Computed values

Task: estimate the r²SCAN+U result for AlVO3 [No. 11].
Answer: phonon free energy Fph(50 K) 84 meV/atom, phonon free energy Fph(100 K) 84 meV/atom, phonon free energy Fph(200 K) 79 meV/atom, phonon free energy Fph(298 K) 68 meV/atom, phonon free energy Fph(600 K) 4 meV/atom and phonon free energy Fph(1000 K) -135 meV/atom

Task: estimate the r²SCAN result for fcc Cu.
Answer: Cu root mean square displacement (1D RMSD) at 298 K 0.079 Å

Task: estimate the HSE06+SOC result for holes in ZnGaAsS [R3m].
Answer: Seebeck coefficient at 600 K and a carrier concentration of 1e+18 cm⁻³ 504 μV/K, Seebeck coefficient at 600 K and a carrier concentration of 1e+19 cm⁻³ 313 μV/K, Seebeck coefficient at 600 K and a carrier concentration of 1e+20 cm⁻³ 161 μV/K and Seebeck coefficient at 600 K and a carrier concentration of 1e+21 cm⁻³ 64 μV/K

Task: estimate the r²SCAN+rVV10 result for CaSn3S4 [No. 6] (remark: without LO-TO splitting).
Answer: highest-frequency Γ mode without LO–TO splitting 282 cm-1

Task: estimate the r²SCAN result for LaZnSbO [P4/nmm] (at 300 K).
Answer: frequency below which phonons contribute 50% of κL 51 cm-1 and frequency below which phonons contribute 90% of κL 304 cm-1

Q: What does r²SCAN give for CaZn2WN4 [No. 31] (at 300 K)?
A: The κph is 10 W/(m·K), the κL (isotopically pure) is 10 W/(m·K), the κL at 100 nm grain size is 5.4 W/(m·K), the lattice thermal diffusivity is 4.4 mm²/s, the volumetric heat capacity at constant volume is 2.35 MJ/(m³ K) and the heat-capacity-weighted anharmonic linewidth-to-frequency ratio in percent is 1.7.

Q: What does r²SCAN give for α-NaAlO2 [No. 166] (at 600 K)?
A: The lattice thermal conductivity along the a axis within a single 100 nm grain is 11 W/(m·K), the intragrain lattice thermal conductivity along b for a grain size of 100 nm is 11 W/(m·K) and the lattice thermal conductivity κL of an individual 100 nm crystallite along the c axis is 4.5 W/(m·K).

Q: What does r²SCAN+SOC give for conduction-band electrons in KTlO2 [No. 166]?
A: The maximum power factor per unit relaxation time (PF/τ) at 300 K is 2.3 ×10¹⁰ W/(m K² s), the maximum power factor per unit relaxation time (PF/τ) at 600 K is 6.4 ×10¹⁰ W/(m K² s) and the maximum power factor per unit relaxation time (PF/τ) at 900 K is 11 ×10¹⁰ W/(m K² s).

Q: What does r²SCAN give for Ho2NiSn6 [No. 65]?
A: The resistivity temperature coefficient α at 300 K is 0.35 % per K, the specific electrical resistance at 77 K is 3.4 μΩ·cm, the 300 K resistivity of a 8 nm line along the most conductive of the three axes is 26 μΩ·cm, the current-weighted electron mean free path at 300 K is 11 nm, the Drude relaxation time at 300 K is 13 fs and the electronic contribution to the thermal conductivity at 300 K (Wiedemann–Franz law) is 41 W/(m·K).

Q: What does r²SCAN+SOC give for conduction-band electrons in RbGeIO6 [No. 149]?
A: The Seebeck coefficient at 600 K and a carrier concentration of 1e+18 cm⁻³ is -538 μV/K, the Seebeck coefficient at 600 K and a carrier concentration of 1e+19 cm⁻³ is -341 μV/K, the Seebeck coefficient at 600 K and a carrier concentration of 1e+20 cm⁻³ is -161 μV/K and the Seebeck coefficient at 600 K and a carrier concentration of 1e+21 cm⁻³ is -47 μV/K.

Q: What does r²SCAN give for Ca5Al2P6 [No. 55]?
A: The phonon free energy Fph(50 K) is 42 meV/atom, the phonon free energy Fph(100 K) is 40 meV/atom, the phonon free energy Fph(200 K) is 27 meV/atom, the phonon free energy Fph(298 K) is 5 meV/atom, the phonon free energy Fph(600 K) is -105 meV/atom and the phonon free energy Fph(1000 K) is -310 meV/atom.

Q: What does HSE06 give for BaAg6F12 [No. 166]?
A: The ion-clamped dielectric constant is 13.8, the optical refractive index is 3.72, the birefringence magnitude is 2.816, the sub-bandgap reflectance is 0.332 and the αel is 53.6 Å³ per formula unit.

Q: What does r²SCAN give for C-type Nd2O3?
A: The frequency of the highest polar LO mode is 567 cm-1.

Q: What does r²SCAN give for Hf2RhAu3 [No. 99]?
A: The a-axis resistivity at 300 K is 35 μΩ·cm and the resistivity parallel to c at 300 K is 130 μΩ·cm.

Task: estimate the r²SCAN+SOC result for conduction-band electrons in AuAlSe2 [No. 84].
Answer: Seebeck coefficient at 600 K and a carrier concentration of 1e+18 cm⁻³ -667 μV/K, Seebeck coefficient at 600 K and a carrier concentration of 1e+19 cm⁻³ -469 μV/K, Seebeck coefficient at 600 K and a carrier concentration of 1e+20 cm⁻³ -276 μV/K and Seebeck coefficient at 600 K and a carrier concentration of 1e+21 cm⁻³ -111 μV/K

Task: estimate the r²SCAN+SOC result for hole-type charge carriers in Cu2InAlSeS3 [No. 1] (remark: The undoped crystal's own electrons and holes change the coefficient by 10 μV/K or more up to 10¹⁸ per cm³ at 900 K, and the second set's often at heavier doping and lower temperature too. Those values hang on the gap, and on giving electrons and holes the same relaxation time. r2SCAN usually makes a gap too narrow. HSE06 gives these bands a gap of 1.87 eV).
Answer: maximum power factor per unit relaxation time (PF/τ) at 300 K 17 ×10¹⁰ W/(m K² s), maximum power factor per unit relaxation time (PF/τ) at 600 K 41 ×10¹⁰ W/(m K² s) and maximum power factor per unit relaxation time (PF/τ) at 900 K 54 ×10¹⁰ W/(m K² s)

Task: estimate the r²SCAN result for RbIO2F2 [No. 29].
Answer: phonon free energy Fph(50 K) 47 meV/atom, phonon free energy Fph(100 K) 42 meV/atom, phonon free energy Fph(200 K) 21 meV/atom, phonon free energy Fph(298 K) -8 meV/atom, phonon free energy Fph(600 K) -137 meV/atom and phonon free energy Fph(1000 K) -365 meV/atom

Task: estimate the r²SCAN result for BaTa2O6 [No. 12].
Answer: average on-site force constant of Ba 96 N/m, average on-site force constant of Ta 598 N/m and average on-site force constant of O 238 N/m

Q: What does r²SCAN give for brownmillerite-type Ca2Al2O5 (at 600 K)?
A: The frequency below which phonons contribute 50% of κL is 92 cm-1 and the frequency below which phonons contribute 90% of κL is 547 cm-1.

Task: estimate the r²SCAN result for WO3 [No. 204] (remark: has imaginary modes).
Answer: most negative vibrational frequency of the lattice -284 cm-1 and upper limit of the phonon spectrum 1064 cm-1

Task: estimate the HSE06+SOC result for hole-type charge carriers in K2MoO2S2 [No. 15].
Answer: maximum power factor per unit relaxation time (PF/τ) at 300 K 12 ×10¹⁰ W/(m K² s), maximum power factor per unit relaxation time (PF/τ) at 600 K 22 ×10¹⁰ W/(m K² s) and maximum power factor per unit relaxation time (PF/τ) at 900 K 26 ×10¹⁰ W/(m K² s)

Task: estimate the HSE06+SOC result for conduction-band electrons in Ge5Si11 [No. 1].
Answer: maximum power factor per unit relaxation time (PF/τ) at 300 K 15 ×10¹⁰ W/(m K² s), maximum power factor per unit relaxation time (PF/τ) at 600 K 35 ×10¹⁰ W/(m K² s) and maximum power factor per unit relaxation time (PF/τ) at 900 K 58 ×10¹⁰ W/(m K² s)

Q: What does r²SCAN give for Pd2Al [No. 62] (at 600 K)?
A: The median mean free path (MFP) of heat-conducting phonons is 7.8 nm, the median phonon group velocity (heat-carrying modes) is 2.3 km s⁻¹ and the median relaxation time τ of the heat carriers is 2.6 ps.

Task: estimate the r²SCAN result for ScWN3 [No. 11].
Answer: average ħω_LO 80 meV